First-principles data

- low-density a-InGaZnO4 (ρ = 4.75 g/cm³), O atom (bonded to 2 In and 1 Ga; to 2 In, 1 Ga and 1 Zn without the defect; 3.18 Å from the defect) at an O vacancy holding two H (charge 0; as two H on metals; the missing O was bonded to 1 In and 3 Zn; nearest metals Zn at 1.9 Å, In at 2.0 Å, Zn at 2.1 Å, Zn at 2.9 Å and Zn at 3.1 Å): r2SCAN (remark: such values missed their lab check; a learned potential made the glass) ¹⁷O quadrupole coupling constant (C_Q) 4.89 MHz, quadrupole asymmetry parameter η 0.37